Na24BeTe7F12 [P-43m]
functional: r2SCAN
proportion of the positive part of the thermal expansion coefficient α at 300 K cancelled by phonons with Grüneisen parameter γ < 0, from the r2SCAN functional: 0.0 %
Young's modulus times the square of the r2SCAN mean linear thermal expansion coefficient at 300 K: 62.8 J/(m³ K²)

KAgTe [P4/nmm]
functional: r²SCAN+rVV10
proportion of the positive part of the thermal expansion coefficient α at 300 K cancelled by phonons with Grüneisen parameter γ < 0, from the r2SCAN functional: 0.0 %